DFT results

Compound  Space group  Case  Theory  Result
ordered W0.5Mo0.5Te0.5Se1.5  P1, No. 1  uniaxial strain ∥ [001]: +2%  optB88-vdW  hole effective mass (harmonic mean over directions) 0.997 m_e
HfZrTi2N4  Pmmm  -0.8% biaxial strain in the (010) plane  GGA-PBEsol  DOS near EF (about ±0.2 eV) 0.395 states/eV per atom; strain-induced change in total energy 2.794 meV per atom; mean in-plane stress (negative in compression) -5.505 GPa